First-principles data

1. Ti2MoCu (space group Fm-3m), (110) surface, slab: large: BEEF-vdW, on RPBE's structures BEEF-vdW adsorption energy of CO -1.95 eV
2. orthorhombic RuNi3V4Zr4 (space group Amm2, no. 38), (100) surface: BEEF-vdW, on RPBE's structures BEEF-vdW adsorption energy of CO -2.64 eV